Simulation summary

[HISS] hydrogen interstitial defect in amorphous In-Ga-Zn oxide of metal composition In:Ga:Zn = 5:1:6, 162-atom cell, configuration 5 (remark: a learned potential made the glass; not checked against measurements): transition level below conduction band (+1/-1, between each charge's most stable site, counting only the hydride at -1) = -0.47 eV, transition level below conduction band (+1/-1, between each charge's most stable site) = -0.29 eV
[r2SCAN+rVV10] clean (112̄0)-oriented GaN surface, reaction Ge (adatom) + Ga (top layer) → Ge (top layer) + Ga (adatom) (an adatom's exchange into the top layer), 1.14 nm² simulation cell: zero-point correction to the activation barrier = -0.03 eV, zero-point correction to the reaction energy = 0.01 eV